Simulation summary

Formula  Case  Method  Lowest principal value of the elastic dipole tensor for q = -1, E_F = E_VBM (positive = expansive) [eV]  Intermediate principal value of the elastic dipole tensor (positive = expansive) for charge state -1, Fermi level at the VBM [eV]  Highest principal component of the elastic dipole tensor, P_max (charge state -1, Fermi level at the valence band maximum, positive for expansion of the host) [eV]
indium phosphide (InP)  P–C complex (P_In–C_P), lowest-energy configuration for each charge state  r2SCAN  -11.8  -11.5  -11.5